Crystal	Space group	Method	Result
Pd4TeSe3S4	P1	DFT-PBEsol	mean distance from Te to its 3 nearest neighbours 2.522 Å
Bi2Sb2TeS5	Cm	PBE+D3(BJ)	mean distance from Te to its 3 nearest neighbours 2.959 Å; mean distance from S to its 3 nearest neighbours 2.790 Å
Mo3ReS5Te3	Pm	rev-vdW-DF2	mean distance from Te to its 3 nearest neighbours 2.725 Å
Cr5Te3S5	Cm	DFT-PBEsol	mean distance from Te to its 3 nearest neighbours 2.635 Å; mean distance from S to its 3 nearest neighbours 2.400 Å